Calculated properties

Crystal	Space group	Method	Electronic density of states near the Fermi level (within about 0.4 eV) [states/eV per atom]
HfZr5TiN7	Cm	rev-vdW-DF2	0.346